crystal, space group, system, method, result, measured
zinc blende gallium(III) nitride, F4̄3m, -, rev-vdW-DF2, reciprocal of the direction-averaged inverse hole effective mass 0.309 mₑ, "GaN (wurtzite, P63mc): hole mass 0.8 m_e (approximate)"
HgSSeZn, R3m, at 1 GPa, DFT-PBE, volume per atom 24.6 Å³/atom, -
Sc2SiO5, Cmc21, -, DFT-PBEsol, volume per atom 11.3 Å³/atom, -
Y3AlO6, Cm, -, MACE-MPA-0 (machine-learned potential), heat of formation -3.45 eV/atom, -